Ba3Rh3Cu2IrSn6 (F222) by r2SCAN meta-GGA => crystal density 7.943 g/cc, mean nearest-neighbour distance 2.793 Å, cell length a 6.433 Å, unit cell dimension b 11.50 Å, length of lattice vector c 19.81 Å, average distance from Ir to its 4 nearest neighbors 2.643 Å
BaPb4Te2S3 (Imm2) by HSE06 hybrid DFT => crystal density 7.041 g/cc, mean nearest-neighbour distance 3.079 Å, cell length a 4.445 Å, unit cell dimension b 6.290 Å, length of lattice vector c 22.22 Å, average distance from Te to its 6 nearest neighbors 3.215 Å